First-principles data

BiMgO(BO₃) (space group Pnma) by HSE06 → calculated minimum direct band gap 4.78 eV, calculated band-gap energy (incl. SOC) 4.10 eV
Na₂Sr₂PbO₅ (space group C2) by a learned potential, Reuss's bound at 300 K, on a structure that the potential relaxed and DFT didn't → Reuss bulk modulus at room temperature from a machine-learning interatomic potential 70.4 GPa